Calculated properties

PBEsol gives a sheet of W4Te5Se3 (remark: doubtful: the cell and its end members may not have kept one structure) a mixing enthalpy ΔH_mix with respect to WTe₂ and WSe₂ in the same 2D structure of 10.97 meV per atom. PBE predicts that a two-dimensional (2D) nanosheet of W₃Te₂Se₄ (remark: doubtful: the cell and its end members may not have kept one structure) has a mixing enthalpy ΔH_mix with respect to WTe₂ and WSe₂ in the same 2D structure of 7.945 meV per atom.